{"formula": "LiTa3O8(110)/KI(100) stack", "xc": "r²SCAN+rVV10 with HSE06 band edges", "band offset VBM(LiTa3O8) − VBM(KI) [eV]": -1.56, "band offset CBM(LiTa3O8) − CBM(KI) [eV]": -1.37}
{"formula": "I41/a ZrGeO4(001) on Fm-3m CaTe(100)", "xc": "r²SCAN+rVV10 with HSE06 band edges", "band offset VBM(ZrGeO4) − VBM(CaTe) [eV]": -4.01, "band offset CBM(ZrGeO4) − CBM(CaTe) [eV]": -0.214}
{"formula": "CoF2(110)/KAs(001) stack", "xc": "r²SCAN+rVV10 with HSE06 band edges", "band offset VBM(CoF2) − VBM(KAs) [eV]": -2.70, "band offset CBM(CoF2) − CBM(KAs) [eV]": 0.918}
{"formula": "rhombohedral MoS2(0001)/PdF4(100) stack", "xc": "r²SCAN+rVV10 with HSE06 band edges", "band offset VBM(MoS2) − VBM(PdF4) [eV]": 1.94, "band offset CBM(MoS2) − CBM(PdF4) [eV]": 0.400}
{"formula": "Zn2SiO4(12-3-1)/Sb2Te3(0001) stack, fit 2", "xc": "r²SCAN+rVV10 with HSE06 band edges", "band offset VBM(Zn2SiO4) − VBM(Sb2Te3) [eV]": -2.42, "band offset CBM(Zn2SiO4) − CBM(Sb2Te3) [eV]": 2.22}
{"formula": "R-3m KErS2(10-14) on P3221 SiO2(10-10)", "xc": "r²SCAN+rVV10 with HSE06 band edges", "remark": "4f levels left out", "band offset VBM(KErS2) − VBM(SiO2) [eV]": 2.16, "band offset CBM(KErS2) − CBM(SiO2) [eV]": -2.50}
{"formula": "RuSb2(110)/LaGaO3(100) stack", "xc": "r²SCAN+rVV10 with HSE06 band edges", "band offset VBM(RuSb2) − VBM(LaGaO3) [eV]": 2.91, "band offset CBM(RuSb2) − CBM(LaGaO3) [eV]": -2.07}
{"formula": "WSe2(0001)/Li2O(111) stack", "xc": "r²SCAN+rVV10 with HSE06 band edges", "band offset VBM(WSe2) − VBM(Li2O) [eV]": 0.502, "band offset CBM(WSe2) − CBM(Li2O) [eV]": -4.75}
{"formula": "SrCl2(110)/TeO2(110) stack", "xc": "r²SCAN+rVV10 with HSE06 band edges", "band offset VBM(SrCl2) − VBM(TeO2) [eV]": -0.457, "band offset CBM(SrCl2) − CBM(TeO2) [eV]": 2.07}
{"formula": "HfSiO4(100)/AgInSe2(101) stack", "xc": "r²SCAN+rVV10 with HSE06 band edges", "band offset VBM(HfSiO4) − VBM(AgInSe2) [eV]": -3.17, "band offset CBM(HfSiO4) − CBM(AgInSe2) [eV]": 3.24}
{"formula": "CuAlS2(101)/HfS2(0001) stack", "xc": "r²SCAN+rVV10 with HSE06 band edges", "band offset VBM(CuAlS2) − VBM(HfS2) [eV]": 0.764, "band offset CBM(CuAlS2) − CBM(HfS2) [eV]": 2.05}
{"formula": "InGaO3(0001)/CeO2(111) stack", "xc": "r²SCAN+rVV10 with HSE06 band edges", "band offset VBM(InGaO3) − VBM(CeO2) [eV]": -0.406, "band offset CBM(InGaO3) − CBM(CeO2) [eV]": -0.587}
{"formula": "I4/mmm Sr4P2O(001) on Fm-3m PbSe(100)", "xc": "r²SCAN+rVV10 with HSE06 band edges", "band offset VBM(Sr4P2O) − VBM(PbSe) [eV]": -1.07, "band offset CBM(Sr4P2O) − CBM(PbSe) [eV]": 0.528}
{"formula": "MgAl2C2(10-11)/hexagonal CdS(10-10) stack", "xc": "r²SCAN+rVV10 with HSE06 band edges", "band offset VBM(MgAl2C2) − VBM(CdS) [eV]": 1.63, "band offset CBM(MgAl2C2) − CBM(CdS) [eV]": 1.96}
{"formula": "Xe(111)/monoclinic BiVO4(010) stack", "xc": "r²SCAN+rVV10 with HSE06 band edges", "band offset VBM(Xe) − VBM(BiVO4) [eV]": -0.304, "band offset CBM(Xe) − CBM(BiVO4) [eV]": 3.53}
{"formula": "GaS(0001)/Si(110) stack, fit 2", "xc": "r²SCAN+rVV10 with HSE06 band edges", "band offset VBM(GaS) − VBM(Si) [eV]": -0.750, "band offset CBM(GaS) − CBM(Si) [eV]": 0.412}